| formula | space group | system | functional | remark | result |
|---|---|---|---|---|---|
| hydroxylated (0001) slab of wurtzite ZnO (bridging OH: 5.6 nm⁻²) | - | surface O atom (bonded to H and 2 Zn; accepting an H bond from O; 0.2 Å above the adsorbate-free surface's top heavy atom) beside intact adsorbed SiF4, at a coverage of 0.92/nm² | r²SCAN+rVV10 | the slab has an unscreened polarization field; a bond of the surface opens | O-H bond distance 0.96 Å; shortest O–Zn bond 2.07 Å; longest O-Zn bond distance 2.09 Å; hydrogen-bond distance to the H of the donor O–H group 1.72 Å |
| tetragonal rutile SnO2 | - | indium-indium pair (In_Sn–In_Sn), charge state 0, S = 1, approximately Cs symmetry | r²SCAN on HSE06 geometries | - | total spin population on the In atoms -0.01 electrons; total spin population on the O atoms 2.05 electrons; total spin population on the Sn atoms -0.04 electrons |
| the third intermediate in the aqueous cleavage of the Si-N bond of Si(NH2)2(OH)-NHSiH3 (a cluster model of silicon nitride) by water | - | 6 further explicit waters, in pure water, associative path; at this point: adduct | ωB97M-V/SMD//B3LYP-D4 | - | bond order (Wiberg) of the Si–N linkage to the departing fragment 0.75; IAO atomic charge at the Si centre 1.76 e; IAO charge on the leaving N -1.18 e |
| surface dissociation step RuCl2(CO)* + * → RuCl(CO)* + Cl* on Al/Ru-terminated RuAl(110) | - | - | RPBE//rev-vdW-DF2 | - | activation energy from the adsorbed reactant 0.13 eV |
| AlN(10-10), with one NH2 on each top Al and one H on each top N | - | reaction N-H* + SiCl4 → N-SiCl3* + HCl (first ligand exchange), 0.93 nm² cell | rev-vdW-DF2//r²SCAN+rVV10 | r2SCAN+rVV10 missed its lab check on barriers; the saddle may be that of another motion | energy barrier measured from the adsorbed state 0.49 eV; ETS relative to separated reactants -0.36 eV; Ea,rev (from an intermediate) 0.54 eV; maximum uphill energy along the full pathway through desorption, from any state to any later one 0.74 eV |
| reaction H2* → 2 H* on Al-terminated Al3Ti(110) precovered with 21.4 H per nm² | - | 1.4 nm² surface supercell | RPBE//rev-vdW-DF2 | the surface itself rearranges; the barrier may be too high, as the path starts above the reactants' lowest state; the layer rearranges into a higher form than its reference, and a lower one may exist; DFT didn't follow the whole path | Ea of the reverse step, with the products adsorbed apart as the reference 1.23 eV |
| beta-Ga2O3 | C2/m, monoclinic | vacancy-nitrogen pair (V_Ga–N_O), with the Ga site 4-coordinated by O (⟨d⟩ = 1.84 Å) and the O site 3-coordinated by Ga (⟨d⟩ = 1.87 Å), net spin moment 1 μ_B at q = -1, 0 μ_B at q = -2, q = -1 metastable | DD-r²SCAN | one charge is never the lowest (negative U); the host also self-traps holes; from an extrapolated curve; such barriers missed their lab check, and real ones can be far lower | ΔEb for hole capture, q = -2 (classical, from potential energy curves along the configuration coordinate) 0.50 eV |
| AlF3 | - | recoiling F atom, α-AlF3 structure, bonded to 2 Al, 176-atom cell at 0 K, kicked along [-0.58 -0.37 0.94 1], 82° from pointing at a bonded neighbour, on a line that passes 0.9 Å from the F atom 2.8 Å ahead, one trajectory after a recoil of 18.8 eV | r²SCAN molecular dynamics | - | PKA kinetic energy at t = 30.89 fs 2.06 eV; PKA kinetic energy at t = 44.8 fs 0.23 eV; PKA kinetic energy at t = 69.83 fs 0.73 eV; PKA kinetic energy at t = 101.85 fs 0.33 eV; PKA kinetic energy at t = 152.94 fs 0.33 eV; PKA kinetic energy at t = 226.49 fs 0.10 eV |
| clean NiAl(110) | - | ordered monolayer of the thiol C6HF5S (R-SH → RS* + ½ H2, R = pentafluorophenyl), packing density 4.33 molecules/nm², 2 per supercell | optB88-vdW on rev-vdW-DF2 geometries | not checked against measurements | energy of reaction per attached molecule starting from the unfunctionalised substrate and the gas (negative if downhill) -1.38 eV |
| the aqueous conversion of [Pb(C6H4O7)(H2O)]²⁻ (distorted seesaw, singlet, ligand bound by 1 alcohol O and 2 carboxyl O) to [Pb(C6H4O7)]²⁻ (trigonal pyramidal, singlet, ligand bound by 1 alcohol O and 2 carboxyl O) | - | balanced by liquid water; ligand, in any protonation state: citrate | PBE0-D3(BJ)/SMD//B3LYP-D4 with no outer waters | not checked against measurements | ΔG°(25 °C) -3.5 kJ/mol |
| amorphous In-Ga-Zn-O (In:Ga:Zn = 1:3:6) | - | Zn atom (bonded to 5 O at 1.96 to 2.33 Å), sample 5, generated by quenching, no defect introduced | HSE06 on r²SCAN geometries | such values missed their lab check; a learned potential made the glass | zinc-67 quadrupolar coupling C_Q 11.8 MHz |
| amorphous Ga-Zn mixed oxide with a molar Ga-to-Zn ratio of 1:2 | - | O atom (bonded to 1 Ga and 2 Zn; 3.70 Å from the defect) at interstitial H (charge -1; as H on metal; nearest metals Zn at 1.6 Å, Ga at 2.9 Å, Zn at 3.0 Å, Zn at 3.2 Å and Ga at 3.4 Å) | LAK on r²SCAN geometries | such values missed their lab check; a learned potential made the glass; usually not the lowest form at this charge | ¹⁷O quadrupolar coupling constant C_Q 5.05 MHz |
| monoclinic InGaZnO4 | P2/m, monoclinic | gallium-site osmium, Ga and Zn ordered in rows, charge 0, spin 3/2, about Cs symmetry, nucleus: O with 1 Ga at 1.84 Å, 1 Os at 1.96 Å and 1 Zn at 2.03 Å, 1.96 Å from the atom with the most spin, mean of 2 alike | hybrid DFT (HSE06) | - | ¹⁷O HFC principal value Aii (lowest in magnitude) -6.17 MHz; ¹⁷O A-tensor eigenvalue of intermediate magnitude -14.5 MHz; ¹⁷O A-tensor eigenvalue of largest magnitude -18.4 MHz; core spin-polarisation contribution to A_iso(¹⁷O) 5.87 MHz |
| TaC(110)/FE-Hf0.5Zr0.5O2(001) (Pca2_1)/TaC(110) junction at zero bias (short circuit) | - | 8 cation monolayers, chemically ordered, rocksalt TaC epitaxially strained to the ferroelectric, atomically sharp interfaces, monodomain, P referenced to the Fm-3m fluorite phase | r²SCAN+rVV10 | not checked against measurements | min. principal electrode strain for lattice matching to the film (tensile > 0) -3.8 %; highest eigenvalue of the in-plane strain tensor of the electrode matched to the film (tension positive) -2.1 % |
| orthorhombic Sb2S3 | - | antimony-site yttrium, substitutional on Wyckoff site 4c, surrounded by 5 sulfur atoms at a mean 2.70 Å, atoms taken from and returned to the pure elements | hybrid DFT (HSE06) | a lower state may be missing; a hybrid suits this metal reservoir poorly; not checked against measurements | defect formation energy at mid-gap -4.97 eV; thermodynamically stable charge state at EF = E_VBM + Eg/2 0.00 e; formation energy E_f of the defect with charge +2 for a Fermi level at the top of the valence band -5.85 eV; formation energy E_f of the defect with charge 0 for a Fermi level at the top of the valence band -4.97 eV; formation energy E_f of the defect with charge -2 for a Fermi level at the top of the valence band -2.03 eV |
| 4H-SiC | - | oxygen-titanium pair (O_i–Ti_Si), 4H polytype, charge -1, spin 1/2, on the quasi-cubic site of Si, about Cs symmetry, nucleus: C with 4 Si at 1.87 to 1.89 Å, 3.5 Å from the atom with the most spin, mean of 2 alike | hybrid DFT (HSE06) | this charge is never the stable one; sensitive to the k-mesh | ¹³C hyperfine A-tensor eigenvalue closest to zero 20.0 MHz; principal ¹³C hyperfine coupling constant of intermediate magnitude 20.1 MHz; largest-magnitude principal value of the ¹³C hyperfine tensor 22.5 MHz; part of the ¹³C hyperfine constant a_iso due to core-electron spin polarization 0.28 MHz |
| Cs single atom + 2 V_Se (adjacent, both top layer) in free-standing 1H-WSe2 monolayer | - | - | RPBE on r²SCAN+rVV10 geometries | not checked against measurements | energy barrier for penetration through the sheet from above, measured from the landing site 10.19 eV; Eb(bottom→top) through the sheet, referenced to the landing site 9.83 eV |
| initially bare cubic TaN(100), then modified (N replaced by 3 Cl: 2.6 per nm²) | - | recoil ejection of Cl from the surface, T = 0 K, cell area A = 0.77 nm², E_recoil = 4.493 eV, outward and ⊥ surface, outermost Cl bound to 1 surface Ta, single trajectory | r²SCAN molecular dynamics | - | kinetic energy of Cl along the surface normal at t = 10.61 fs 3.59 eV; kinetic energy of Cl along the surface normal at t = 23.95 fs 2.33 eV; kinetic energy of Cl along the surface normal at t = 40.26 fs 1.46 eV; kinetic energy of Cl along the surface normal at t = 59.91 fs 1.02 eV; kinetic energy of Cl along the surface normal at t = 82.36 fs 0.84 eV |
| an N dangling bond (backed by three Ga) with added H near the interface of HfO2 on GaN(0001) | - | 1.3 Å into the GaN from interface 2, the N face, (000-1), of GaN against HfO2 | HISS | one site in one model; the defect moves or rebonds away from this site; a lower structure may be missing; not checked against measurements | Eb vs. free H atom (EF = EV of GaN, positive when bound) 3.00 eV |
| CdTe | - | cadmium-site molybdenum, total magnetic moment 3 μB for q = +1 and 4 μB for q = 0 | HISS + one-dimensional multiphonon theory with HSE06 coupling | from an extrapolated curve; such values missed their lab check badly, and real capture can be far faster | hole-capture cross section of the 0 charge state at 300 K, direct multiphonon process 2.1e-17 cm² |
| amorphous In-Ga-Zn-O (In:Ga:Zn = 2:1:2) | - | In atom (neighbours O at 2.06, 2.08, 2.10, 2.15 and 2.26 Å; nearest metal Zn at 3.05 Å; 2.67 Å from the defect) at interstitial H (charge +1; as a hydroxyl; nearest metals Zn at 2.5 Å, In at 2.6 Å, In at 2.7 Å, Zn at 2.9 Å and In at 3.1 Å) | HSE06 ΔSCF on r²SCAN geometries | not checked against measurements; a learned potential made the glass; without the cell's charged background, about 0.2 eV higher per unit of positive charge | ΔEB(In 3d) with respect to the pristine-film In average 0.13 eV |
| amorphous In-Zn mixed oxide with a molar In-to-Zn ratio of 1:3 | - | O atom (bonded to 1 In and 3 Zn; 3.37 Å from the defect) at interstitial H (charge -1; as a hydroxyl; nearest metals In at 2.6 Å, Zn at 2.7 Å, In at 2.7 Å, Zn at 2.9 Å and Zn at 2.9 Å) | LAK on r²SCAN geometries | such values missed their lab check; a learned potential made the glass; it may ionize in a larger cell; metals trap two of the electrons, and in HSE06 such forms are almost never as stable as charge +1; includes a lasting rearrangement of the glass | ¹⁷O quadrupolar coupling constant C_Q 1.58 MHz |
| amorphous In-Ga mixed oxide with a molar In-to-Ga ratio of 1:1 | - | Ga atom (bonded to 4 O; 3.55 Å from the defect) at an O vacancy (charge +2; the missing O was bonded to 1 In and 2 Ga; nearest metals Ga at 2.2 Å, Ga at 2.3 Å, In at 2.5 Å, Ga at 2.8 Å and Ga at 3.6 Å) | LAK on r²SCAN geometries | such values missed their lab check; a learned potential made the glass | ⁷¹Ga NMR quadrupolar coupling parameter C_Q 14.4 MHz |
| hexagonal La2O3 | - | vacancy-zirconium pair (V_O–Zr_La), ground-state configuration in each charge state | DFT (r2SCAN) | not checked against measurements | trap level Et − Ev (+3/+2) 3.19 eV; rate of change with pressure of ET − EV for the (+3/+2) level -32 meV/GPa; pressure coefficient of the (+3/+2) transition level relative to the conduction band, as depth below the CBM 34 meV/GPa |
| amorphous In-Zn mixed oxide with a molar In-to-Zn ratio of 1:2 | - | O atom (neighbours Zn at 1.94 Å (which has 4 O), Zn at 2.06 Å (4 O), Zn at 2.07 Å (4 O), In at 2.19 Å (5 O); 1.76 Å from the defect) at an O vacancy holding one H (charge +1; as H on metal; the missing O was bonded to 2 In and 2 Zn; nearest metals Zn at 1.9 Å, In at 2.0 Å, Zn at 2.3 Å, In at 2.4 Å and Zn at 3.3 Å) | LAK on r²SCAN geometries | such values missed their lab check; a learned potential made the glass; the sign means little, as η is near 1 | ¹⁷O quadrupolar coupling constant C_Q 2.33 MHz; electric field gradient asymmetry parameter 0.88 |
| trigonal Ta2N | P-3m1, trigonal | self-supporting film (orientation (0001), thickness 1.96 nm), 12-atomic-layer slab, Ta-terminated on both sides, unrelaxed spacing of 1.26 Å to the subsurface N layer | PBEsol on rescaled r²SCAN geometries | this method missed its lab check on elements' work functions | Φ 5.00 eV |
| Si(100)-(2×1), with one H on each dimer atom | - | reaction Si-H* + CoCp2 → Si-C5H5* + CoH(C5H5) (ligand's swap with surface hydrogen), 1.18 nm² cell | HSE06-D3(BJ)//r²SCAN+rVV10 | not checked against measurements; a spin crossing wasn't calculated; its electronic state is in doubt | E_act, greatest rise from an energy minimum to a first-order saddle point 1.35 eV; ETS relative to separated reactants 0.75 eV; barrier of the reverse reaction, largest rise from a local minimum to a saddle point 0.25 eV |
| the reaction Zr(CH3O)(MeCp)2(CH2)* → Zr(CH3O)(MeCp)2* + CH2* on Si-terminated ZrSi2(021) (axes c < a < b) | - | - | harmonic transition-state theory on r²SCAN+rVV10//rev-vdW-DF2 | the same calculation in rev-vdW-DF2 missed its lab check on barriers | log10 of the forward rate constant in s⁻¹ at 200 °C 5.0; log10 of the forward rate constant in s⁻¹ at 300 °C 6.3; log10 of the forward rate constant in s⁻¹ at 400 °C 7.2; common logarithm of the rate constant of the back reaction in s⁻¹ per site, at 300 °C and unit coverages 6.9 |
| GaSb (F-43m) with Ge on 1.56% of the Sb sites (2.7×10²⁰ cm⁻³) | - | periodic array of neutral dopants, at the undoped r2SCAN+rVV10 lattice, no spin-orbit coupling | LAK on r²SCAN geometries | not checked against measurements | hole–dopant scattering potential (rms matrix element × cell volume) for states 0.45 Å⁻¹ apart and 0.22 eV from the band edge 36 eV Å³ |
| Ni replacing Si at the Si-terminated 3C-SiC(111)/C54 TiSi2(001) coincidence interface | - | one solute atom in 0.59 nm², cells matched 3:7 at the surfaces, in-plane twist 10.7°, SiC strains 1.6% and 1%, abc setting ordered shortest to longest | RPBE | the same calculation in r2SCAN missed its lab check; an idealized interface, with no sites tried inside the SiC; includes a transfer of charge that parted faces wouldn't have | Rice-Wang ΔW_sep per solute, solute retained on the cleaved SiC surface (< 0 embrittling) 1.75 eV |
| IrAl | Pm-3m | Pd on Al's site | DFT (r2SCAN) | - | Pd Bader charge -0.24 e; atomic magnetic moment of palladium 0 Bohr magnetons; V_rel 3.1 Å^3; nearest Pd–Ir separation 2.68 Å; nearest Pd–Al separation 2.94 Å |
| GaN | - | silicon-magnesium pair (Si_Ga–Mg_Ga), charge 0, atom: N with 1 Si at 1.74 Å, 2 Ga at 1.97 to 1.98 Å and 1 Mg at 2.09 Å, 1.7 Å from the defect | PBEsol ΔSCF on r²SCAN geometries | such values missed their lab check | N 1s core-level shift relative to the perfect crystal -0.07 eV |